DFT results

Compound, Case, Method, Remark, Result
bare 4H-SiC(11-20), "etch step ClF3(g) → ClF (near the surface, with no covalent bond to it) + 2 F (each on 1 Si) (ClF3 breaking its Cl-F bond), 1.07 nm² cell", HSE06-D3(BJ)//r²SCAN+rVV10, not checked against measurements; its electronic state is in doubt, product energy with respect to the separated reactants -7.45 eV
GeSe2 in the amorphous state, "reaction Se-Se + H2 → Se-H + H-Se of one molecule with one Se-Se bond, at one 2.41 Å bond picked for a low transition state, with the attacked Se bonded to 1 Ge and 1 Se, and the leaving Se to 1 Se and 1 Ge at an angle of 96° to the bond", r²SCAN on r²SCAN+rVV10 geometries, the same calculation in r2SCAN+rVV10 missed its lab check on reaction energies; a learned potential made the glass; other bonds change too, overall reaction energy from the free gas molecule and guest-free glass to the product (negative if downhill) 0.05 eV
reaction Cu(CH3)* → Cu* + CH3* on Al/Cu-terminated θ-CuAl2(101), -, RPBE//rev-vdW-DF2, this method puts whole depositions too far uphill, ΔE of reaction with adsorbates at infinite separation -0.34 eV
the reaction O2* → 2 O* on Ir(111) precovered with 1.2 (Cp) per nm², 1.61 nm² cell, r²SCAN+rVV10//rev-vdW-DF2, not checked against measurements, ΔE of reaction with adsorbates at infinite separation -2.48 eV
a-Si3N4 with 4.3 NH2/nm² and 4.3 NH/nm², "etch step (*N)2(*NH)SiF + HF(g) + NH3(g) → (*N)2SiF2 + *NH2 + NH3(g) (HF breaking the Si-N back bond (to *NH), with NH3 as the proton's relay), at the Si that starts bonded to F at 1.61, N at 1.70, N at 1.78 and N at 1.82 Å, whose 1.70 Å bond breaks, 1.16 nm² cell", HSE06-D3(BJ)//r²SCAN+rVV10, "not checked against measurements; its edge-sharing tetrahedra may be unusually reactive; one patch of a glass that a learned potential made; one site of one small amorphous model; other bonds change too; the surface is metastable, as it has a lower form", reaction energy ΔEr (free reactants → free products) 1.31 eV; energy of the adsorbed products relative to the separated reactants 1.16 eV; energy required to desorb the volatile reaction product 0.15 eV
Al(C2H5)2* → Al(C2H5)* + C2H5* on Al/Ru-terminated RuAl(110), -, RPBE//rev-vdW-DF2, this method puts whole depositions too far uphill, ΔE of reaction with adsorbates at infinite separation -0.24 eV
HCOOH* → HCOO* + H* on Rh(111) already carrying 9.9 × 10¹⁴ F adatoms/cm², 1.01 nm² cell, rev-vdW-DF2, not checked against measurements, ΔE of reaction with adsorbates at infinite separation 0.48 eV
the reaction SiH3Cl* → SiH3* + Cl* on Ru/Si-terminated CsCl-type RuSi(110) precovered with 14.4 Si per nm², 0.97 nm² cell, r²SCAN+rVV10//rev-vdW-DF2, not checked against measurements; the surface itself rearranges, ΔE of reaction with adsorbates at infinite separation -0.48 eV
reaction HCl* → Cl* + H* on Si-terminated NbSi2(10-12) precovered with 3.9 SiCl per nm², 1.53 nm² cell, r²SCAN+rVV10//rev-vdW-DF2, not checked against measurements, ΔE of reaction with adsorbates at infinite separation -0.98 eV
"2×1-reconstructed Si(001) surface with its top layer of Ge, otherwise clean", "reaction CH2CH(CH3)2* → H* + CH2C(CH3)2(g) (β-hydride elimination; the group's β H atom goes to a surface Ge atom that is two bonds from its site) at the two atoms of one dimer (Ge-CH2CH(CH3)2 and Ge-H), 2.36 nm² cell", HSE06-D3(BJ)//r²SCAN+rVV10, "not checked against measurements; a state with two lone dangling bonds may have a lower, spin-polarized form", "energy of the separated products relative to the initial state 1.94 eV; ΔE_rxn to the adsorbed products, prior to product desorption 0.92 eV; energy cost of releasing the product molecule from the surface into the gas phase 1.02 eV"
reaction Hf(CH3O)(MeCp)2(NH3)* → Hf(CH3O)(MeCp)2(NH2)* + H* on Hf/N-terminated HfN(100), -, RPBE//rev-vdW-DF2, this method puts whole depositions too far uphill, ΔE of reaction with adsorbates at infinite separation -1.82 eV
amorphous SiO2 with one OH group to six Si (modelled as Si36O75H6), "reaction Si-O + HBr → Si-Br + H-O of one molecule with one Si-O bond, at one 1.61 Å bond picked as typical, with the attacked Si bonded to 4 O, and the leaving O to 2 Si at an angle of 170° to the bond", r²SCAN on r²SCAN+rVV10 geometries, the same calculation in r2SCAN+rVV10 missed its lab check on reaction energies; the glass is a bond-switching model; the attacked bond doesn't fully break, overall reaction energy from the free gas molecule and guest-free glass to the product (negative if downhill) 1.61 eV
amorphous MgSiO3, "reaction Si-O + H2 → Si-H + H-O of one molecule with one Si-O bond, mean over 3 typical bonds", PBE0-D3(BJ) on r²SCAN+rVV10 geometries, the same calculation in r2SCAN+rVV10 missed its lab check on reaction energies; a learned potential made the glass; the search is unsure in glasses with a metal, overall reaction energy from the free gas molecule and guest-free glass to the product (negative if downhill) 1.59 eV
reaction N2* → 2 N* on Mo/Si-terminated tetragonal MoSi2(110), -, r²SCAN+rVV10//rev-vdW-DF2, not checked against measurements, ΔE of reaction with adsorbates at infinite separation -2.17 eV
"H atom transfer from adsorbed CH3CHCH2 to the Al-terminated Ni2Al3(10-11) surface, leaving CH3CCH2*", -, optB88-vdW//rev-vdW-DF2, not checked against measurements, ΔE of reaction with adsorbates at infinite separation 0.42 eV
"hydroxylated rutile SnO2(110), with 4.7 terminal OH and 4.7 bridging OH per nm²", "reaction O-H* + Sn(hmds)2 → O-Sn(hmds)* + SiMe3(NHSiMe3) (first ligand exchange; hmds = bis(trimethylsilyl)amido), 1.29 nm² cell", HSE06-D3(BJ)//r²SCAN+rVV10, not checked against measurements; other bonds change too; sensitive to the slab's thickness, "net reaction energy including product desorption, from separated reactants to separated products -0.94 eV; reaction energy ΔE, separated reactants → adsorbed products (before desorption) -1.98 eV; E_des (product) 1.04 eV"
"adsorbed AlH(CH3)2 splitting into adsorbed AlH(CH3) and adsorbed CH3 on the Al-terminated (110) facet of Al3Ti, precovered with 3.6 N(CH3)2 nm⁻²", 1.4 nm² cell, optB88-vdW//rev-vdW-DF2, "this method puts whole depositions too far uphill; the layer rearranges into a higher form than its reference, and a lower one may exist; an adsorbed state may be short-lived; it may split as it lands", ΔE of reaction with adsorbates at infinite separation -0.38 eV
"Si(100)-(2×1), with one Cl on each dimer atom", "etch step (*O)(*Si)(*SiCl)SiCl + Cl(g) → Si-Cl-Si, with the radical bridging the two atoms whose bond has parted (Cl• breaking the Si-Si dimer bond; O inserted in one of its back bonds), 1.18 nm² cell", RPBE//r²SCAN+rVV10, not checked against measurements; the product isn't quite the equation's; without the halogen atom's spin-orbit coupling, "lowest reaction energy found among the sites, separated reactants to product -1.08 eV"
Cu2O(111) at zero adsorbate coverage, "etch step COF2(g) → COF (on 1 Cu and 1 O) + F (on 2 Cu), with the surface's Cu-Cu formed, and Cu-Cu, Cu-Cu, Cu-O and Cu-O parted (COF2 breaking its C-F bond), 1.24 nm² cell", rev-vdW-DF2//r²SCAN+rVV10, "not checked against measurements; the reference surface relaxed to a lower form; the surface is metastable, as it has a lower form", product energy with respect to the separated reactants -1.60 eV
reaction CH4* → CH3* + H* on Al/Rh-terminated RhAl(110) precovered with 7.9 CH3 per nm², 1.01 nm² cell, optB88-vdW//rev-vdW-DF2, not checked against measurements, ΔE of reaction with adsorbates at infinite separation 1.67 eV
the reaction MoO2I2* → MoO2I* + I* on Si-terminated Mo5Si3(110), -, RPBE//rev-vdW-DF2, this method puts whole depositions too far uphill, ΔE of reaction with adsorbates at infinite separation -0.66 eV
the reaction HF* → F* + H* on Pt(111), -, r²SCAN+rVV10//rev-vdW-DF2, not checked against measurements, ΔE of reaction with adsorbates at infinite separation 0.30 eV
reaction Ti(CH3CH(CH3)O)* + H* → Ti* + CH3CH(CH3)OH* on Si/Ti-terminated Ti5Si3(0001), -, RPBE//rev-vdW-DF2, this method puts whole depositions too far uphill; the program warned about an electronic state, ΔE of reaction with adsorbates at infinite separation 2.19 eV
amorphous Si40O40N18C10H14 cell representing SiOCN with 11 at.% H, "reaction Si-O + H2S → Si-SH + H-O of one molecule with one Si-O bond, mean over 3 typical bonds", r²SCAN+rVV10, this method missed its lab check on reaction energies; the glass is a bond-switching model; at some sites the attacked bond doesn't fully break, overall reaction energy from the free gas molecule and guest-free glass to the product (negative if downhill) 2.05 eV